DFT results

PET-OMAD-S (machine-learned potential) predicts that a substitutional Cd dopant (Cd_Mo) in Mo (1 in 32) has a substitution energy E_sub of 1.54 eV.

r2SCAN gives La3AlGa4SnO14 (space group P3) a volume of 13.3 Å^3/atom.

PBEsol+D3 predicts that a (010) slab of LiCaGaN2 (space group P21/c) (6.9 Å film) has a theoretical Eg of 1.79 eV.

PBEsol gives K substituting for Ca in CaRu2P2 (space group I4/mmm) (1 in 5) an electronic DOS in a window of about ±0.4 eV centered on the Fermi energy of 0.321 states/eV per atom.

HSE06 gives the (110) surface of ScNi5Al4 (space group P4/mmm) (8.2 Å film) an electronic DOS in a window of about ±0.2 eV centered on the Fermi energy of 0.341 states/eV per atom.

r2SCAN predicts that a (110) slab of CaIn3Bi2 (space group C2/c) (11.2 Å film) has an electronic DOS in a window of about ±0.2 eV centered on the Fermi energy of 0.240 states/eV per atom.

r2SCAN gives Rb substituting for K in HgKNaTe2 (space group I-4m2) (1-in-9 replacement) a lattice constant a of 4.695 Å, a lattice constant c of 15.34 Å, a mean distance between the dopant and its 8 nearest neighbours of 3.894 Å and a change in average atomic volume of 0.397 %.

r2SCAN+SOC predicts that W substituting for Nb in TiNbV4 (space group F-43m) (1 in 4) has an electronic DOS in a window of about ±0.4 eV centered on the Fermi energy of 1.560 states/eV per atom.

r2SCAN predicts that AlB2-type TaB2 has an electronic DOS in a window of about ±0.4 eV centered on the Fermi energy of 0.301 states/eV per atom.

HSE06 predicts that a (010) slab of Rb2Cu2HfTe4 (space group C2/m) (8.3 Å film) (remark: doubtful: it includes the strain energy of another functional's geometry) has a surface energy per unit area of 0.26 J/m².

HSE06 predicts that a neutral Pt vacancy (V_Pt) (site 2 of 5) in ordered PtSe1.8Te0.2 (space group P1) (30-atom cell) (remark: doubtful: the run may have ended in a false, metastable or unconverged electronic or spin state) has an electronic DOS in a window of about ±0.4 eV centered on the Fermi energy of 0.284 states/eV per atom.

r2SCAN gives a neutral Ta vacancy (V_Ta) (14-fold site) in TiTa (space group P4/mmm) (32-atom cell) an electronic DOS in a window of about ±0.4 eV centered on the Fermi energy of 1.411 states/eV per atom.

HSEsol gives Zr8Ir3Rh3Co2 (space group Cm) (remark: doubtful: it includes the strain energy of another functional's geometry) an energy of mixing ΔE_mix (reference states: Zr4Rh3Co and Zr4Ir3Co, both in space group Pm) of -10.66 meV/atom.

HISS predicts that the (001) surface of Y6Rh5Ga (space group Immm) (7.2 Å film) has an electron work function of 3.52 eV.

r2SCAN predicts that Mg3SnSe4 (space group I-42m) has a volume of 29.0 Å^3/atom.

HISS+SOC predicts that a (001) slab of IrInO4 (space group P2/c) (10.6 Å film) has an ionization potential (IP) of 7.66 eV.